Calculated properties

When CaLaCrSnO₆ (Pc, no. 7) is calculated with r²SCAN+U, the hole effective mass along [010] is 2.9 m_e, the effective mass of holes at 5° to the a-axis is 2.9 m_e and the hole effective mass mh* at 5° from the (001) normal is 3.7 m_e.
We ran r²SCAN+U on La₄FeGa₃O₁₂ (P1̄, no. 2) and found that its mh* along [110] is 0.99 m_e and its mh* at 13° from [101] is 15 m_e.
When In₂SnS₄ (Pnma, no. 62) is calculated with DFT (r2SCAN), the hole effective mass along [010] is 0.66 m_e, the m*h,a is 1.1 m_e and the hole effective mass along c is 1.8 m_e.
We ran DFT (r2SCAN) on Cu₂GaSbS₄ (Pmn2₁, no. 31) and found that its m*h,a is 1.6 m_e, its hole effective mass along c is 1.8 m_e and its hole effective mass along [010] is 2.3 m_e.
We ran DFT (r2SCAN) on Na₂Ba₄Tc₂O₁₁ (Amm2, no. 38) and found that its hole effective mass along c is 2.9 m_e, its hole effective mass along [010] is 4.0 m_e and its m*h,a is 29 m_e.
When CdZnO₂ (P3m1, no. 156) is calculated with DFT (r2SCAN), the effective mass of holes in the a–b plane is 1.0 m_e and the hole effective mass along c is 2.7 m_e.
We ran r²SCAN+rVV10 on Cs₂TlIF₂ (P4/mmm, no. 123) and found that its effective mass of holes in the a–b plane is 0.45 m_e and its hole effective mass along c is 0.46 m_e.
When Na2NbO3F (P4/nmm) is calculated with DFT (r2SCAN), the effective mass of holes in the a–b plane is 1.1 m_e.
We ran r²SCAN+rVV10 on Cd₃MnTe₄ (Pmm2, no. 25) and found that its hole effective mass along [010] is 0.61 m_e, its hole effective mass along c is 0.80 m_e and its m*h,a is 1.4 m_e.
When Rb₂NaTiF₆ (Immm, no. 71) is calculated with r²SCAN+U, the hole effective mass along c is 24 m_e and the m*h,a is 43 m_e.
When K₂NaMgBr₅ (Cmc2₁, no. 36) is calculated with r²SCAN+rVV10, the hole effective mass along c is 6.2 m_e, the hole effective mass along [010] is 12 m_e and the m*h,a is 20 m_e.
We ran DFT (r2SCAN) on Ag2ScInO4 (P-3m1) and found that its effective mass of holes in the a–b plane is 1.0 m_e and its hole effective mass along c is 1.6 m_e.